Computed values

Calculations on the reaction Mo(Cp)* → Mo* + (Cp)* on Mo(110) with harmonic transition-state theory on r2SCAN+rVV10//rev-vdW-DF2 (remark: the same calculation in rev-vdW-DF2 missed its lab check on barriers; an adsorbate's ring lies on the surface, and has nearly left its metal) yield a lg(k_fwd/s⁻¹) at 200 °C of 10.7, a lg(k_fwd/s⁻¹) at 300 °C of 11.1 and a lg(k_fwd/s⁻¹) at 400 °C of 11.3.
With harmonic transition-state theory on rev-vdW-DF2, we obtain for the reaction AlI* → Al* + I* on Al-terminated D023-ZrAl3(110) (remark: this method missed its lab check on barriers) a lg(k_fwd/s⁻¹) at 200 °C of 10.5, a lg(k_fwd/s⁻¹) at 300 °C of 10.8, a lg(k_fwd/s⁻¹) at 400 °C of 11.1, a log10(k_rev/s⁻¹) at 300 °C, per site at unit coverages of 6.9 and a log10 of the reactive uptake coefficient per gas-surface collision at T = 300 °C of 0.0.
Calculations on the reaction Ru(Me-amd)2(CO)2* → Ru(CH3NC(CH3)NCH2)(Me-amd)(CO)2* + H* on Ru(10-15) precovered with 5.9 NH per nm² (1.69 nm² cell, Me-amd: N,N'-dimethylacetamidinate) with harmonic transition-state theory on rev-vdW-DF2 (remark: this method missed its lab check on clean surfaces' barriers; the layer rearranges into a higher form than its reference, and a lower one may exist; the search may have missed a lower arrangement of the layer; may be too fast, as any rise to the separated fragments isn't counted) yield a lg(k_fwd/s⁻¹) at 200 °C of 6.9, a lg(k_fwd/s⁻¹) at 300 °C of 8.1, a lg(k_fwd/s⁻¹) at 400 °C of 8.9 and a common logarithm of the reaction probability per surface collision from the gas phase at 300 °C, layer blocking not included of 0.0.
With harmonic transition-state theory on optB88-vdW//rev-vdW-DF2, we obtain for CCHCHC(a) → 2 CHC(a) over Ir(100) (remark: the same calculation in rev-vdW-DF2 missed its lab check on barriers) a lg(k_fwd/s⁻¹) at 200 °C of 0.2, a lg(k_fwd/s⁻¹) at 300 °C of 2.5, a lg(k_fwd/s⁻¹) at 400 °C of 4.1 and a log10(k_rev/s⁻¹) at 300 °C, per site at unit coverages of -1.2.
Calculations on AlH(CH₃)* → Al(CH₃)* + H* on η2-CuAl(001) (Al/Cu-terminated, axis convention b < c < a) with harmonic transition-state theory on r2SCAN+rVV10//rev-vdW-DF2 (remark: the same calculation in rev-vdW-DF2 missed its lab check on barriers) yield a lg(k_fwd/s⁻¹) at 200 °C of 4.0, a lg(k_fwd/s⁻¹) at 300 °C of 5.7, a lg(k_fwd/s⁻¹) at 400 °C of 6.9 and a log10(k_rev/s⁻¹) at 300 °C, per site at unit coverages of 9.8.
With harmonic transition-state theory on RPBE//rev-vdW-DF2, we obtain for the reaction NiCl* → Ni* + Cl* on Al-terminated NiAl(100) a lg(k_fwd/s⁻¹) at 200 °C of 9.0, a lg(k_fwd/s⁻¹) at 300 °C of 9.6, a lg(k_fwd/s⁻¹) at 400 °C of 10.1 and a log10(k_rev/s⁻¹) at 300 °C, per site at unit coverages of 9.2.
Calculations on the reaction Rh(CH2CHCH2)(CO)2* → Rh(CH2CHCH)(CO)2* + H* on Si-terminated MnP-type RhSi(011) (axes b < a < c) precovered with 12.6 H per nm² (simulation cell of 1.58 nm² in the surface plane) with harmonic transition-state theory on optB88-vdW//rev-vdW-DF2 (remark: the same calculation in rev-vdW-DF2 missed its lab check on clean surfaces' barriers; the layer rearranges into a higher form than its reference, and a lower one may exist; may be too fast, as any rise to the separated fragments isn't counted) yield a lg(k_fwd/s⁻¹) at 200 °C of -5.7, a lg(k_fwd/s⁻¹) at 300 °C of -2.2, a lg(k_fwd/s⁻¹) at 400 °C of 0.2 and a common logarithm of the reaction probability per surface collision from the gas phase at 300 °C, layer blocking not included of -10.2.
Calculations on the reaction Ru(acac)(CO)* → Ru(acac)* + CO* on Al/Ru-terminated RuAl(110) (acac: acetylacetonate) with harmonic transition-state theory on r2SCAN+rVV10//rev-vdW-DF2 (remark: the same calculation in rev-vdW-DF2 missed its lab check on barriers; the slab's lower magnetic state isn't used) yield a lg(k_fwd/s⁻¹) at 200 °C of 7.1, a lg(k_fwd/s⁻¹) at 300 °C of 8.2, a lg(k_fwd/s⁻¹) at 400 °C of 9.1 and a log10(k_rev/s⁻¹) at 300 °C, per site at unit coverages of 7.3.